First-principles data

rhombohedral V4MoSe10 [No. 160]; r²SCAN+rVV10; N_v at room temperature 3.5e+19 per cm³; valence-band separation E_v1 − E_v2 within the VBM spin channel 0.21 eV; absolute VBM↑–VBM↓ separation 0.01 eV
monoclinic Ag7S2F2 [No. 12]; r2SCAN meta-GGA; average Ag Bader charge 0.41 e; average S Bader charge -0.66 e; average F Bader charge -0.77 e
AgAu(CN)4 [P2/c]; r²SCAN shifted to the HSE06 gap; RI (long-wavelength limit) 1.74; high-frequency dielectric constant 3.03; refractive index at a wavelength of 589 nm 1.78; static electronic birefringence 0.198; refractive-index anisotropy at 589 nm 0.213; Abbe number 24
tetragonal BaPt2S3 [No. 92]; r2SCAN meta-GGA; effective mass of electrons 1.40 mₑ
monoclinic Bi2CoSnO6 [No. 14]; r²SCAN+U; absolute local spin moment on Co including SOC 2.62 μB
triclinic MgP4O6Cl10 [No. 2]; r²SCAN+rVV10; average Mg Bader charge 1.80 e; average P Bader charge 3.36 e; average O Bader charge -1.53 e; average Cl Bader charge -0.61 e
tetragonal LaCu4P3 [No. 123]; r2SCAN meta-GGA; imaginary part of the interband dielectric function at 0.5 eV 40; imaginary part of the interband dielectric function at 0.75 eV 38; imaginary part of the interband dielectric function at 1 eV 23; imaginary part of the interband dielectric function at 1.25 eV 20; imaginary part of the interband dielectric function at 1.5 eV 13; imaginary part of the interband dielectric function at 2 eV 7.6
NiHfF6 [R-3]; r²SCAN+U; elastic tensor component C11 44.4 GPa; elastic tensor component C12 -23.5 GPa; elastic tensor component C13 15.3 GPa; elastic tensor component C33 76.4 GPa; elastic tensor component C44 40.8 GPa; elastic tensor component C14 -19.6 GPa